Simulation summary

We ran DFT (PBEsol) on BaCaGeS4 (P21/m) and found that its electron band mass is 0.70 mₑ.
We ran DFT (r2SCAN) on SrPbTi2O6 (Pmm2) (remark: doubtful) and found that its electron band mass is 0.75 mₑ.
We ran PBEsol+D3 on In3Al2P5 (I-4m2) and found that its electron band mass is 0.17 mₑ.
We ran r2SCAN+rVV10 on Tl2NaRhF6 (Fm-3m) and found that its electron band mass is 1.02 mₑ.